WVSSe2Te (P3m1), constrained to the WMoSSe2Te lattice / LDA / electronic density of states near the Fermi level (within about 0.4 eV) 0.442 states/eV per atom / spin polarisation near the Fermi level -7.46 % / largest local magnetic moment (spin contribution) 0.712 μB